Calculated properties

formula, symmetry, case, method, mean electron effective mass [electron masses]
In5AlP6, Cm, "uniaxial strain ∥ [001]: -3%, transverse dimensions constant", PBE+D3, 0.09
GeSe2, Ibam, -, LDA, 0.47